formula & theory & remark & thermochemical threshold at 0 K [eV] \\
\hline
dissociative electron capture by gaseous TiCl(OH) to give Ti(OH)⁻ and atomic chlorine & CCSD(T)//ωB97X-D3(BJ) & not checked against measurements & 4.44 \\
the gas-phase dissociative electron attachment e⁻ + PbOF → PbF + O⁻ & PBE0-D3(BJ)//ωB97X-D3(BJ) & not checked against measurements & 1.33 \\
the gas-phase dissociative ionization e⁻ + AlH(NHMe) → Al(NHMe) + H⁺ + 2 e⁻ & B2GP-PLYP-D3(BJ)//ωB97X-D3(BJ) & not checked against measurements & 15.34 \\
gas-phase dissociative ionization e⁻ + NbEtF4 → NbF4⁺ + C2H5 + 2 e⁻ & PBE0-D3(BJ)//ωB97X-D3(BJ) & not checked against measurements & 10.33 \\